DFT results

When the reaction Ru(C6H6)(chd)* → Ru(cyclo[CCHCHCHCHCH])(chd)* + H* on Ru(0001) (chd: 1,3-cyclohexadiene) is calculated with optB88-vdW//rev-vdW-DF2 (remark: the same calculation in rev-vdW-DF2 missed its lab check), the activation energy from the adsorbed reactant is 0.68 eV and the TS energy vs. gas-phase reactant is -0.97 eV.

We ran RPBE//rev-vdW-DF2 on the reaction MoO2Cl2* → MoOCl2* + O* on Mo(110) precovered with 8.0 Cl per nm² (1.12 nm² cell) (remark: the layer rearranges into a higher form than its reference, and a lower one may exist; the saddle has no imaginary mode on a rigid slab; the reactant is unbound in this method, so this means little) and found that its activation energy from the adsorbed reactant is 0.59 eV.